Computed values

DFT-PBEsol run on Sr2HfTiO6 (space group Amm2), input structure: Amm2 (No. 38) finished: G_VRH = 74.12 GPa, polycrystalline Young's modulus (Hill) = 190.3 GPa, ν_VRH = 0.284, polycrystalline longitudinal elastic wave velocity v_l = 6.212 km s⁻¹, isotropic aggregate V_S = 3.414 km s⁻¹
DFT-PBE run on LaRhGe3 (space group I4mm) (remark: doubtful: it includes the strain energy of another functional's geometry) finished: E_f = -0.7 eV per atom
DFT-PBE run on SnSi5C6 (space group Cm) finished: calculated E_g = 0.9 eV
MACE-MPA-0 (machine-learned potential) run on Ti3TaCo12 (space group R-3m) finished: G_VRH = 83.94 GPa, polycrystalline Young's modulus (Hill) = 220.6 GPa, elastic stiffness constant C11 = 345.9 GPa, elastic stiffness constant C12 = 139.2 GPa, elastic stiffness constant C13 = 108.6 GPa, elastic stiffness constant C33 = 372.4 GPa